{"compound": "hexagonal ditungsten nitride", "space_group": "P6_3/mmc, no. 194", "system": "(0001) biaxial strain, ε = +1.6%", "method": "HSE06", "electronic DOS in a window of about ±0.2 eV centered on the Fermi energy [states/eV per atom]": 0.451, "E(ε) − E(0) [meV per atom]": 15.62, "average in-plane stress (σ_xx + σ_yy)/2 (tensile > 0) [GPa]": 12.51}
{"compound": "tetragonal PdPtGe", "space_group": "P4/nmm, no. 129", "method": "PBEsol", "electronic DOS in a window of about ±0.2 eV centered on the Fermi energy [states/eV per atom]": 0.154, "orientationally averaged unscreened plasma frequency [eV]": 3.149, "intraband plasma energy for polarisation parallel to the basal plane [eV]": 3.397, "Drude plasma energy ħω_p along the c axis [eV]": 2.584, "ρ × λ (directional average) [10⁻¹⁶ Ω m²]": 31.21, "(ρλ)_ab [10⁻¹⁶ Ω m²]": 25.36}
{"compound": "NbWS4", "space_group": "C2/m", "method": "r2SCAN", "electronic DOS in a window of about ±0.2 eV centered on the Fermi energy [states/eV per atom]": 0.500}
{"compound": "cubic Mg6Al2N", "space_group": "Fm-3m, no. 225", "method": "rev-vdW-DF2", "electronic DOS in a window of about ±0.2 eV centered on the Fermi energy [states/eV per atom]": 0.445}
{"compound": "monoclinic Ni3Sn4", "space_group": "C2/m, no. 12", "system": "at a pressure of 15 GPa", "method": "LDA", "electronic DOS in a window of about ±0.2 eV centered on the Fermi energy [states/eV per atom]": 0.347}
{"compound": "tetragonal TiPd", "space_group": "P4/nmm, no. 129", "system": "cell parameters taken from TiAg", "method": "revTPSS", "electronic DOS in a window of about ±0.2 eV centered on the Fermi energy [states/eV per atom]": 1.124, "avg. Fermi velocity v_F [10⁵ m/s]": 2.313}
{"compound": "tetragonal WGe", "space_group": "P4/nmm, no. 129", "method": "PBEsol", "electronic DOS in a window of about ±0.2 eV centered on the Fermi energy [states/eV per atom]": 0.196, "avg. Fermi velocity v_F [10⁵ m/s]": 4.543}
{"compound": "tetragonal ZrScInAl", "space_group": "I4/mmm, no. 139", "method": "vdW-DF3-opt2", "electronic DOS in a window of about ±0.2 eV centered on the Fermi energy [states/eV per atom]": 0.856}